Calculated properties

| Compound | System | Theory | Remark | Quadrupole coupling C_Q of ⁶⁷Zn [MHz] | Field-gradient asymmetry η |
|---|---|---|---|---|---|
| amorphous In-Ga-Zn oxide (In:Ga:Zn = 2:3:1) | Zn atom (bonded to 4 O at 1.90 to 2.19 Å), defect-free, quenched sample 6 | r2SCAN | such values missed their lab check; a learned potential made the glass | 29.6 | 0.82 |